DFT results

A15 V3Pt (Pm-3n), Zr substituting for V, 1 in 24; PBEsol; N(E) within ~0.4 eV of EF 1.204 states/eV per atom
tetragonal Ta2Ru3Co3 intermetallic (P4mm); HSE06; N(E) within ~0.4 eV of EF 0.613 states/eV per atom
orthorhombic Sc4AgAl3 intermetallic (Pmmm), neutral Sc-on-Al antisite (site 1 of 2), 32-atom cell; r2SCAN+SOC; N(E) within ~0.4 eV of EF 0.750 states/eV per atom
orthorhombic Ag2Cu3NiSn2 intermetallic (Pmm2), neutral Ni-on-Ag antisite, 32-atom cell; BLYP; N(E) within ~0.4 eV of EF 0.393 states/eV per atom